Calculated properties

With DFT (PBEsol), we obtain for PbSr₃O₄ in No. 221 an orientationally averaged electronic relative permittivity ε_r,∞ of 6.121, a static refractive index n(0) averaged over directions of 2.474 and an optical anisotropy Δn (n_e − n_o) of 0.000.